| formula | symmetry | method | remark | electron effective mass m* [m_e] |
|---|---|---|---|---|
| Be1 Li2 Sn1 Te4 | I-4, #82 | rMGGAC | - | 0.51 |
| O8 P2 Sr1 Ti1 | P-3, #147 | DFT-r2SCAN | doubtful | 3.78 |
| Cd1 Cl6 In2 Pb1 | R3, #146 | DFT-r2SCAN | - | 0.47 |
| Cl6 Cs2 Hg1 Sr1 | Fm-3m, #225 | DFT-r2SCAN | - | 0.47 |
| Cs1 O2 Rb1 | C222_1, #20 | GAM | - | 1.30 |
| Cl1 I2 Sc1 | C2/m, #12 | rVV10 | doubtful | 1.39 |
| Ag1 Au3 C4 N4 S4 | Pm, #6 | DFT-r2SCAN | - | 0.91 |
| Ca2 Se3 Sn1 | P-3m1, #164 | WC | - | 0.22 |